Simulation summary

LiLaS2 (space group P2/m), no spin by r2SCAN+rVV10 => mean atomic volume 25.1 Å^3/atom
Sc2Mo2C3 (space group C2/m) by r²SCAN => mean atomic volume 13.0 Å^3/atom
Ni3TlSnSe2 (space group R-3m) by r²SCAN => mean atomic volume 17.8 Å^3/atom
TiGeO₃ (space group R3̄) by r2SCAN+rVV10 => mean atomic volume 13.8 Å^3/atom